Computed values

compound	space group	case	theory	remark	result
Nb3Bi4LiO14	C2/c	-	LDA	-	mean electron effective mass 1.14 m_e
CoFe6	R-3m	-	MACE-MPA-0 (machine-learned potential)	without LO-TO splitting	highest zone-center phonon frequency 253 cm-1
NaBe4P3	R-3m	-	SCAN+rVV10	-	hole mass (harmonic mean over directions) 0.431 m_e
GdKTe4	P4/nbm	-	PBEsol	-	largest spin moment on one atom 6.760 μB
Ta2CrOs	P4/mmm	-	HSE06	without LO-TO splitting	highest zone-center phonon frequency 308 cm-1
Sc6Mg2O	Fm-3m	external pressure of 4.5 GPa	r2SCAN	-	volume 19.7 Å³/atom
Pb2CdSnS4	R-3m	-	r2SCAN	-	formation energy -0.62 eV/atom
In6Ag3Ni2Co	Pm	-	SevenNet-0 (machine-learned potential)	-	bulk modulus 81 GPa